Computed values

Calculations on the Sb_Se defect (14-fold site) in monoclinic La4N2Se3 (C2/c) (1 in 12) with r2SCAN+D4 (remark: doubtful: it includes the strain energy of another functional's geometry) yield a substitution energy E_sub of 3.5 eV.

With r2SCAN meta-GGA, we obtain for Ag2CdGeSe2Te2 (Fmm2) a computed bandgap of 0.0 eV.

Calculations on monoclinic Cd5ZnSe3Te2S (Pm) with PET-MAD-S 1.6 (machine-learned potential) yield a K0 of 46 GPa.

Calculations on the neutral Vac_Ti defect (site 1 of 2) in hexagonal AlTi4SiC2 (P-6m2) (32-atom cell, from the pure elements) with GGA-PBEsol yield a formation energy of 5.5 eV.